CaGa2O4 (Fd-3m, no. 227), neutral missing gallium atom, 28-atom cell, from the pure elements by r²SCAN+D3(BJ) → energy of formation 9.52 eV
Sc3AlN4 (P-43m) by r²SCAN0 → computed E_gap 4.76 eV
BaLaTi2O6 (P4/mmm, no. 123), neutral nitrogen interstitial, 30-atom cell, from the pure elements by SevenNet-l3i5 (machine-learned potential) → energy of formation 2.41 eV
Y6C2PS3 (C2/m, no. 12) by DFT-HSE06 (remark: doubtful: it includes the strain energy of another functional's geometry) → E_f -1.70 eV per atom